First-principles data

perovskite SrZrO3 with 2 Nb for Zr and 1 Sr vacancy in 8 formula units (lowest arrangement found, stress-free, space group P1, pseudocubic axes a ≤ b ≤ c) was studied in LDA (remark: not checked against measurements; includes local shifts around the defects), where its mean polar displacement of Zr along a equals 0.003 Å, its mean polar displacement of Zr along b equals 0.011 Å and its mean polar displacement of Zr along c equals 0.029 Å.

perovskite BaZrO3 with 1 Cd for Ba in 8 formula units (stress-free, space group Pm, pseudocubic axes a ≤ b ≤ c) was studied in LDA (remark: not checked against measurements; includes local shifts around the defects), where its mean polar displacement of Zr along a equals 0.000 Å, its mean polar displacement of Zr along b equals 0.045 Å and its mean polar displacement of Zr along c equals 0.022 Å.

Within LDA, perovskite BaZrO3 with 2 Y for Zr and 1 O vacancy in 8 formula units (lowest arrangement found, stress-free, space group Pmm2, pseudocubic axes a ≤ b ≤ c) (remark: not checked against measurements; includes local shifts around the defects) is found to have a mean polar displacement of Zr along a of 0.000 Å, a mean polar displacement of Zr along b of 0.028 Å and a mean polar displacement of Zr along c of 0.000 Å.

perovskite BaZrO3 with 2 Ga substituting for Zr and 1 O vacancy per 8 formula units (lowest-energy arrangement found, fully relaxed cell, space group Amm2, pseudocubic a ≤ b ≤ c) was studied in r2SCAN+rVV10 (remark: not checked against measurements; its symmetry isn't settled; includes local shifts around the defects), where its mean polar displacement of Zr along a equals 0.000 Å, its mean polar displacement of Zr along b equals 0.000 Å, its mean polar displacement of Zr along c equals 0.000 Å and its ionic polarization from formal charges equals 0.1 μC/cm².